Computed values

crystal  symmetry  functional  Ba-projected mean phonon frequency [1/cm]  Ni-projected mean phonon frequency [1/cm]  N-projected mean phonon frequency [1/cm]
Ba2NiN2  I4/mmm  r²SCAN  92  206  368